First-principles data

Within HSE06, neutral Va_Ti in Ti4Pd4Zn (No. 139) (27-atom cell) is found to have a density of states within about 0.4 eV of the Fermi level of 0.612 states/eV per atom.
Ca_La in La3HfSb5 (No. 193) (1 in 12) was studied in HISS (remark: doubtful: the average over energy may be far from the value at the Fermi level itself, and can even change the other way), where its density of states within about 0.4 eV of the Fermi level equals 0.269 states/eV per atom.
The (110) surface of ordered In0.5Ga0.5Sb (No. 26) (11.6 Å film) was studied in LDA, where its electron affinity equals 4.2 eV.
The (0001) surface of Mg4Cu2Zn (R-3m) (7.0 Å film) was studied in HSE06 (remark: doubtful: it includes the strain energy of another functional's geometry), where its surface energy equals 0.8 J/m².